Simulation summary

1. NaSi2O4(OH) [C2/m]: r2SCAN meta-GGA net magnetization 0.0 Bohr magnetons per atom
2. Al2SiS [I-42d, #122]: r2SCAN+rVV10 density 2.20 g/cm^3, energy above the lowest-energy combination of other phases 92 meV per atom, cohesive energy 4.28 eV/atom